| Crystal | Symmetry | Case | Theory | Remark | Electron band mass [m₀] |
|---|---|---|---|---|---|
| orthorhombic AlAuSe2 | Pmn2_1, no. 31 | ε_[100] = -1.2%, uniaxial | LDA | doubtful: the gap is so narrow that the bands may be inverted | 0.26 |
| rhombohedral AlLaO3 | R-3c, no. 167 | - | PBEsol | - | 0.79 |
| monoclinic ordered Ge0.5Si2.5N4 | Pm, no. 6 | under biaxial strain of -3% in the (010) plane | MS2 | - | 0.49 |
| tetragonal TiCuRbN2 | P-4m2, no. 115 | - | PBEsol | - | 0.43 |
| trigonal ordered In0.75Ga0.25Se | P3m1, no. 156 | under biaxial strain of -2% in the (0001) plane | LDA | - | 0.08 |
| trigonal AlIn2N3 | P3m1, no. 156 | - | PBEsol | - | 0.06 |
| orthorhombic SnCs4TeS3 | Imm2, no. 44 | Cm ordered phase, 33% dissimilar pairs | LDA | - | 0.52 |
| Li8SiGeO8 | Amm2 | +1% uniaxial strain along [010] | PBE | - | 0.65 |
| cristobalite-type BPO4 | I-4 | -0.5% uniaxial strain along [100] | r2SCAN | - | 0.56 |
| rhombohedral GaY4N5 | R-3m, no. 166 | - | PBEsol | - | 0.25 |
| trigonal Sn2ThO6 | P-31m, no. 162 | - | r2SCAN | - | 0.46 |
| ScGaB2N4 | P-42m | +1.6% uniaxial strain along [110], other dimensions held | PBEsol | - | 1.05 |
| TiZrPt2S8 | - | free-standing 2D crystal, constrained to the Hf2ZrTiS8 lattice | PBE | doubtful | 0.81 |
| In4AlP5 | R3m | - | PBEsol | - | 0.07 |
| monoclinic SnAl2Ba3O8 | Cm, no. 8 | - | PBE+U | - | 0.46 |
| rhombohedral ordered InTe0.5Se0.5 | R3m, no. 160 | - | r²SCAN+D3(BJ) | - | 0.11 |